Simulation summary

| Crystal | Symmetry | Theory | Room-temperature resistivity [uOhm cm] |
|---|---|---|---|
| PdPtCuBe | P4/nmm | r2SCAN | 5 |
| Ca2MgPd2 | Immm | r2SCAN | 7 |